Calculated properties

Q: What does PET-MAD-S 1.6 (machine-learned potential) give for tetragonal LiZn2InO4 [I-42m] (remark: without LO-TO splitting)?
A: The maximum zone-center phonon frequency (no LO-TO splitting) is 578 1/cm.

Task: estimate the PBEsol result for cubic Sc6Al2CN [Fm-3m] (remark: without LO-TO splitting).
Answer: maximum zone-center phonon frequency (no LO-TO splitting) 543 1/cm

Q: What does optB88-vdW give for GeIBr2 [C2/m] (at 6 GPa) (remark: without LO-TO splitting)?
A: The maximum zone-center phonon frequency (no LO-TO splitting) is 313 1/cm.

Task: estimate the PET-MAD-S 1.6+D3(BJ) (machine-learned potential) result for trigonal Rh3P3I5F [P31m] (remark: without LO-TO splitting).
Answer: maximum zone-center phonon frequency (no LO-TO splitting) 430 1/cm

Q: What does r2SCAN give for monoclinic La3Y3InGa2Ge3 [C2] (remark: without LO-TO splitting)?
A: The maximum zone-center phonon frequency (no LO-TO splitting) is 185 1/cm.

Q: What does PBEsol give for hexagonal BaMg3S4 [P63/mmc] (remark: without LO-TO splitting)?
A: The maximum zone-center phonon frequency (no LO-TO splitting) is 360 1/cm.

Q: What does HISS give for orthorhombic Ti5Ru [Cmmm] (remark: without LO-TO splitting)?
A: The maximum zone-center phonon frequency (no LO-TO splitting) is 281 1/cm.

Q: What does GFN1-xTB (tight binding) give for rhombohedral InGa4PAs4 [R3m] (remark: without LO-TO splitting)?
A: The maximum zone-center phonon frequency (no LO-TO splitting) is 325 1/cm.

Task: estimate the r2SCAN result for tetragonal HfAs2 [P4/nmm] (remark: without LO-TO splitting).
Answer: maximum zone-center phonon frequency (no LO-TO splitting) 214 1/cm

Task: estimate the PBEsol+D3 result for tetragonal Cd2AsI [I-42d] (with the lattice vectors of Cd2AsBr) (remark: without LO-TO splitting).
Answer: maximum zone-center phonon frequency (no LO-TO splitting) 295 1/cm

Q: What does PBEsol give for rhombohedral Ta5Mo2 [R-3m] (remark: without LO-TO splitting)?
A: The maximum zone-center phonon frequency (no LO-TO splitting) is 218 1/cm.

Q: What does r2SCAN give for trigonal CsGaNH [P3m1] (remark: without LO-TO splitting)?
A: The maximum zone-center phonon frequency (no LO-TO splitting) is 1628 1/cm.

Q: What does PBEsol give for Ca3InO [Pm-3m] (remark: without LO-TO splitting)?
A: The maximum zone-center phonon frequency (no LO-TO splitting) is 272 1/cm.

Task: estimate the r2SCAN result for HgMg5S4Te2 [R3] (remark: without LO-TO splitting).
Answer: maximum zone-center phonon frequency (no LO-TO splitting) 350 1/cm

Q: What does rVV10 give for trigonal Hf2TiS2Se4 [P3m1] (remark: without LO-TO splitting)?
A: The maximum zone-center phonon frequency (no LO-TO splitting) is 313 1/cm.

Task: estimate the PBEsol result for cubic BaWO3 [Pm-3m] (remark: without LO-TO splitting).
Answer: maximum zone-center phonon frequency (no LO-TO splitting) 588 1/cm

Task: estimate the MACE-MPA-0 (machine-learned potential) result for LuCu4Au [F-43m] (remark: without LO-TO splitting).
Answer: maximum zone-center phonon frequency (no LO-TO splitting) 258 1/cm

Q: What does r2SCAN give for triclinic Ba2Te2SeS [P1] (biaxial ε_∥ = -1.2%, (001) plane) (remark: without LO-TO splitting)?
A: The maximum zone-center phonon frequency (no LO-TO splitting) is 278 1/cm.

Q: What does r2SCAN give for rhombohedral Ga5Al2P3Sb4 [R3m] (remark: without LO-TO splitting)?
A: The maximum zone-center phonon frequency (no LO-TO splitting) is 438 1/cm.

Task: estimate the PBEsol result for tetragonal Ag2CdGeS4 [I-42m] (with the lattice vectors of Ag2CdSnS4) (remark: without LO-TO splitting).
Answer: maximum zone-center phonon frequency (no LO-TO splitting) 333 1/cm

Task: estimate the PET-MAD-S 1.6 (machine-learned potential) result for orthorhombic CaBiO2Cl [Cmcm] (remark: without LO-TO splitting).
Answer: maximum zone-center phonon frequency (no LO-TO splitting) 581 1/cm

Q: What does r2SCAN give for orthorhombic Cs3TaS2Po2 [Fmm2] (remark: without LO-TO splitting)?
A: The maximum zone-center phonon frequency (no LO-TO splitting) is 436 1/cm.

Task: estimate the PBEsol result for tetragonal BaAuIn3 [I4mm] (biaxial ε_∥ = -2%, (110) plane) (remark: without LO-TO splitting).
Answer: maximum zone-center phonon frequency (no LO-TO splitting) 161 1/cm

Q: What does PBEsol give for ZrTa5 [Cmmm] (remark: without LO-TO splitting)?
A: The maximum zone-center phonon frequency (no LO-TO splitting) is 176 1/cm.

Task: estimate the PBEsol result for tetragonal RbMgSb [P4/nmm] (1.5 GPa) (remark: without LO-TO splitting).
Answer: maximum zone-center phonon frequency (no LO-TO splitting) 269 1/cm

Task: estimate the HSE06+D3(BJ) result for HfZrSnS6 [R3] (at 2 GPa) (remark: without LO-TO splitting).
Answer: maximum zone-center phonon frequency (no LO-TO splitting) 355 1/cm

Task: estimate the HSE06 result for tetragonal Mg2Zr2Zn [I4/mmm] (remark: without LO-TO splitting).
Answer: maximum zone-center phonon frequency (no LO-TO splitting) 257 1/cm

Task: estimate the LDA result for CsClI6 [R-3m] (remark: without LO-TO splitting).
Answer: maximum zone-center phonon frequency (no LO-TO splitting) 188 1/cm

Task: estimate the PET-OMAD-S (machine-learned potential) result for tetragonal Ga2AlBSb4 [I-42m] (remark: without LO-TO splitting).
Answer: maximum zone-center phonon frequency (no LO-TO splitting) 510 1/cm

Q: What does r2SCAN give for triclinic SrAuF5 [P-1] (with the lattice vectors of CaAuF5) (remark: without LO-TO splitting)?
A: The maximum zone-center phonon frequency (no LO-TO splitting) is 610 1/cm.

Task: estimate the r2SCAN result for rhombohedral Cu4LiI5 [R-3m] (remark: without LO-TO splitting).
Answer: maximum zone-center phonon frequency (no LO-TO splitting) 275 1/cm

Q: What does r2SCAN give for W2HfSi2C5 [P3m1] (on the lattice of W2TiSi2C5) (remark: without LO-TO splitting)?
A: The maximum zone-center phonon frequency (no LO-TO splitting) is 889 1/cm.